First-principles data

rev-vdW-DF2//r2SCAN+rVV10 run on gaseous InH2F (remark: only r2SCAN+rVV10 has a lab check's verdict) finished: ΔE for 2 monomers → dimer, per dimer = -1.83 eV